Computed values

* SbP3O9 (C2221): r²SCAN (remark: elastically unstable) single-crystal elastic constant C11 68.1 GPa, single-crystal elastic constant C12 26.6 GPa, single-crystal elastic constant C13 29.2 GPa, single-crystal elastic constant C22 73.2 GPa, single-crystal elastic constant C23 24.2 GPa, single-crystal elastic constant C33 99.8 GPa
* Ca2PdZn (P21/m): r²SCAN single-crystal elastic constant C11 65.3 GPa, single-crystal elastic constant C12 33.7 GPa, single-crystal elastic constant C13 25.8 GPa, single-crystal elastic constant C22 69.4 GPa, single-crystal elastic constant C23 34.0 GPa, single-crystal elastic constant C33 58.7 GPa